compound, space group, method, remark, mean electronic dielectric constant ε_∞, static refractive index n(0) averaged over directions, expt.
MgSb2O6, P42/mnm, GGA-PBE, doubtful, 4.303, 2.075, "refractive index = 1.885 (bystromite, at 589 nm)"